{"formula": "InGa3Bi4S4", "sg": "P1", "xc": "MACE-MPA-0 (machine-learned potential)", "remark": "doubtful: it includes the strain energy of another functional's geometry", "mixing enthalpy with respect to C2/m InBiS and C2/m GaBiS [meV per atom]": 1.048}